Calculated properties

compound & system & method & remark & harmonic frequency ω [cm-1] \\
\hline
low-cristobalite SiO$_{2}$(101) (single-silanol coverage: 4.9 nm⁻²) & band of the bend of CH bonded to two C and Ru (the lower in wavenumber of 2 such; one mode per cell) at the reacting site after the step O-H* + Ru(EtCp)(dmpd) → O-Ru(dmpd)* + EtCpH (dmpd = 2,4-dimethylpentadienyl), 1.6 nm² supercell & r2SCAN+rVV10 & such values missed their lab check in r2SCAN+rVV10; the product may have lower forms & 934 \\